Simulation summary

Within r²SCAN+D4, Li3MoBr6 in P-62m, #189 is found to have a computed band gap of 2.4 eV.
Within GGA-PBE, Li9Al in P4/mmm is found to have a computed band gap of 0.0 eV.
Ba2IF3 in P-3m1, #164 was studied in an optimally tuned hybrid with spin-orbit coupling, where its computed band gap equals 7.3 eV.
Within DD-r²SCANH with spin-orbit coupling, Cs2CaHfTe4 in I-42m, #121 is found to have a computed band gap of 3.1 eV.
Within GW (G0W0@r²SCAN), LuTaO4 in P21/c is found to have a computed band gap of 5.7 eV.
senarmontite (Sb2O3) was studied in r²SCAN, where its computed band gap equals 3.7 eV. In experiments on it, the band gap is 4.2 eV (senarmontite).
PdTa2S5 in C2/m, #12 was studied in GGA-PBE, where its computed band gap equals 0.0 eV.
Within r²SCAN+U, Cu2Co9O11 in C2/m, #12 is found to have a computed band gap of 1.1 eV.